First-principles data

formula, space group, case, functional, phonon thermal conductivity along the c axis at 300 K from r2SCAN Boltzmann transport calculations [W m-1 K-1]
Ag2In2S5Zn, C2221, temperature: 300, r2SCAN meta-GGA, 1.10
La2O7Pt2, Fd-3m, temperature: 300, r2SCAN meta-GGA, 12.40